Calculated properties

Task: estimate the DFT-PBE result for CoPtCu6 [P-6m2] (+0.75% biaxial strain in the (0001) plane).
Answer: lattice strain Δd/d0 of the (0001) planes -0.559 %

Task: estimate the PET-MAD-S 1.6 (machine-learned potential) result for InAl2GaAs3Sb [P1] (P1 order with 58% unlike pairs).
Answer: volume 26 A^3/atom